formula & case & method & remark & mixing enthalpy ΔH$_{mix}$ with respect to C$_2$As$_2$Te and C$_2$P$_2$Te in the same 2D structure [meV atom⁻¹] \\
\hline
C$_4$AsP$_3$Te$_2$ & two-dimensional crystal & DFT (PBE) & doubtful: it includes the strain energy of another functional's geometry & -1.010 \\